r2SCAN predicts that ordered Cs0.5Rb0.5H (R3m) has a direction-averaged hole mass m_h (harmonic mean) of 0.887 m₀.